Computed values

According to r2SCAN+U, Sr2CrSnO6 (C2/m) has a 300 K effective density of valence-band states N_V of 5.9e+19 cm^-3, a splitting between the top valence band and the next same-spin band of 0.15 eV and an absolute energy difference between the majority- and minority-spin VBMs of 0.60 eV. At the r2SCAN+U+rVV10 level, tetragonal Fr2MnBr5 (I4mm) shows a 300 K effective density of valence-band states N_V of 2.9e+19 cm^-3, a splitting between the top valence band and the next same-spin band of 0.25 eV and an absolute energy difference between the majority- and minority-spin VBMs of 0.37 eV.